{"compound": "CsCuUSe3", "space_group": "Cmcm", "method": "r2SCAN+rVV10", "electrons per atom (filled shells, Cs 5p)": 6.0, "band centre from the valence band top (filled shells, Cs 5p) [eV]": -8.75, "electrons per atom (filled shells, Cu 3d)": 9.7, "band centre from the valence band top (filled shells, Cu 3d) [eV]": -2.28, "electrons per atom (filled shells, U 6d)": 2.4, "electrons per atom (filled shells, U 5f)": 2.9}
{"compound": "Cu6GaO8", "space_group": "Fm-3m", "method": "r2SCAN meta-GGA", "electrons per atom (filled shells, O 2p)": 5.0, "band centre from the Fermi level (filled shells, O 2p) [eV]": -4.63}